r2SCAN run on amorphous indium gallium zinc oxide (In:Ga:Zn = 2:1:1 in atomic ratio) with interstitial oxygen, at a site where it rests at charge 0 as a peroxide ion, with O bonded to Ga at 2.05 Å, In at 2.49 Å, In at 2.60 Å, and O bonded to In at 2.15 Å, In at 2.21 Å (remark: a learned potential made the glass; not checked against measurements, and a related check on crystals missed; a single hole may be bound too weakly; one site in one model; includes a lasting rearrangement of the glass; a lower form of another sort isn't counted) finished: transition level below conduction band (0/-1) = 0.17 eV, transition level above valence band (0/-1) = 1.07 eV
HSE06 run on monoclinic hafnium oxide (P21/c, #14), interstitial lithium atom (Li_i) (remark: a lower state may be missing; the carriers may be the host's own; the host's gap may be too narrow; this method missed its lab check) finished: transition level below conduction band (+1/0) = 0.28 eV
HSE06 (relaxed in HSE06) run on single O2 molecule in an interstitial position in amorphous 3:1 In-Ga oxide, mean over sites beside voids (remark: a learned potential made the glass; not checked against measurements, and a related check on crystals missed) finished: transition level below conduction band (0/-1) = 0.60 eV, transition level below conduction band (-1/-2) = 0.26 eV
DD-RSH-CAM run on 2H-molybdenum disulfide (P63/mmc, #194), molybdenum-site tin (Sn_Mo) finished: transition level below conduction band (-1/-2) = 0.44 eV
r2SCAN run on substitutional chlorine impurity (Cl_O) in an amorphous oxide of In and Zn in the atomic ratio 1:3, mean over sites (remark: a learned potential made the glass; not checked against measurements; some sites trap no further electrons; some of its traps are shallow in r2SCAN, and may ionise in a larger cell) finished: transition level below conduction band (+1/-1) = -1.48 eV
HSE06 run on hydrogen interstitial defect in a-Sn-Zn-O, Sn/Zn = 1/2, 154-atom sample no. 6 (remark: a learned potential made the glass; not checked against measurements; the RPA puts such levels lower in energy) finished: transition level below conduction band (+1/-1, between each charge's most stable site, counting only the hydride at -1) = -0.75 eV, transition level below conduction band (+1/-1, between each charge's most stable site) = -0.52 eV
DD-PBE0 run on interstitial H in amorphous In-Ga-Sn-Zn oxide (In:Ga:Sn:Zn = 2:1:1:2), mean over samples (remark: a learned potential made the glass; not checked against measurements; some of its traps are shallow in r2SCAN, and may ionise in a larger cell) finished: transition level below conduction band (+1/-1, between each charge's most stable site) = -0.38 eV
DD-RSH-CAM run on B-niobium pentoxide (C2/c, #15), interstitial magnesium atom (Mg_i) (remark: a lower state may be missing; this method missed its lab check) finished: transition level below conduction band (+2/+1) = 0.49 eV
HSE06 (relaxed in HSE06) run on oxygen interstitial defect in a-In-Zn-O, In/Zn = 5/1, at a site where it rests at charge 0 as a peroxide ion, with O bonded to In at 2.19 Å, In at 2.20 Å, In at 2.64 Å, and O bonded to In at 2.13 Å, In at 2.29 Å (remark: a learned potential made the glass; not checked against measurements, and a related check on crystals missed; one site in one model; includes a lasting rearrangement of the glass; a lower form of another sort isn't counted) finished: transition level below conduction band (0/-1) = 0.18 eV, transition level above valence band (0/-1) = 1.82 eV
HSE06 (relaxed in HSE06) run on amorphous indium gallium zinc oxide (In:Ga:Zn = 3:2:1 in atomic ratio) with interstitial oxygen, at a site where it rests at charge 0 as a peroxide ion, with O bonded to In at 2.28 Å, In at 2.43 Å, In at 2.49 Å, and O bonded to In at 2.14 Å, In at 2.20 Å, In at 2.43 Å (remark: a learned potential made the glass; not checked against measurements, and a related check on crystals missed; the RPA puts such levels lower in energy; one site in one model) finished: transition level below conduction band (0/-2) = 1.40 eV
HSE06 run on substitutional fluorine impurity (F_O) in an amorphous oxide of Ga and Zn in the atomic ratio 1:2, at an O site originally bonded to Ga at 1.86 Å, Ga at 1.88 Å, Zn at 1.96 Å (remark: a learned potential made the glass; not checked against measurements; one site in one model; one of its charges may have a lower form) finished: transition level below conduction band (+1/-1) = -0.42 eV
HISS run on self-trapped holes (a peroxide at charge +2) in amorphous In-Ga oxide (In:Ga = 1:5), on atoms within a few Å of an O site at the top of the valence band, originally bonded to Ga at 1.85 Å, Ga at 1.90 Å, In at 2.23 Å (remark: a learned potential made the glass; not checked against measurements, and a related check on crystals missed; one site in one model) finished: transition level below conduction band (+2/0) = 2.80 eV, transition level above valence band (+2/0) = 1.47 eV
DD-PBE0 run on O-vacancy defect in a-In-Ga-Zn-O of metal composition In:Ga:Zn = 1:1:2 (atomic), 162-atom sample no. 4 (remark: a learned potential made the glass; not checked against measurements) finished: transition level below conduction band (+2/0, between each charge's most stable site) = 0.44 eV
DD-PBE0 run on amorphous indium tin zinc oxide (In:Sn:Zn = 3:1:2 in atomic ratio) with interstitial hydrogen, 145-atom sample no. 5 (remark: a learned potential made the glass; not checked against measurements) finished: transition level below conduction band (+1/-1, between each charge's most stable site, counting only the hydride at -1) = -1.05 eV, transition level below conduction band (+1/-1, between each charge's most stable site) = -0.61 eV
DD-RSH-CAM run on GeSi3 (P-4m2, #115), silicon-site titanium (Ti_Si), an ordered alloy, on the 2g site with 2 Si + 2 Ge neighbours at a mean 2.38 Å (remark: less sure for a partly filled d or f shell; this method missed its lab check) finished: transition level below conduction band (0/-1) = 0.17 eV
r2SCAN run on oxygen interstitial defect in a-In-Zn-O, In/Zn = 2/1, at a site where it rests at charge 0 as a peroxide ion, with O bonded to In at 2.16 Å, In at 2.36 Å, In at 2.43 Å, In at 2.57 Å, and O bonded to In at 2.20 Å, In at 2.31 Å (remark: a learned potential made the glass; not checked against measurements, and a related check on crystals missed; a single hole may be bound too weakly; one site in one model; includes a lasting rearrangement of the glass; a lower form of another sort isn't counted) finished: transition level below conduction band (0/-1) = 0.27 eV, transition level above valence band (0/-1) = 0.55 eV